First-principles data

DFT (LDA) run on VSnO4 in I41md finished: magnetic moment = 0.17 μB/atom
DFT (r2SCAN) run on Cu2PtNi5Fe4 in I4/mmm, no. 139 finished: magnetic moment = 1.22 μB/atom
hybrid DFT (HSE06) run on Pt4CoFe5(110) surface in Pmmm, no. 47, 6.5 Å film (remark: doubtful: the run may have ended in a false, metastable or unconverged electronic or spin state) finished: magnetic moment = 2.03 μB/atom
DFT (r2SCAN) run on VNi in Pmma finished: magnetic moment = 0.33 μB/atom
hybrid DFT (HSE06) run on CuNb2, (001) thin film, about 9 Å thick, with V for the outermost Nb finished: magnetic moment = 0.76 μB/atom
DFT-PBEsol run on Ti4RhAg, (110) film, about 8 Å thick, with Au for the outermost Rh finished: magnetic moment = 0.29 μB/atom
vdW-DF2 run on NiCo2Rh(100) surface in I4/mmm, no. 139, 3.6 Å film finished: magnetic moment = 1.38 μB/atom
DFT (r2SCAN) run on PtCoSr2O6(100) surface in I4/m, no. 87, 5.2 Å film finished: magnetic moment = 0.11 μB/atom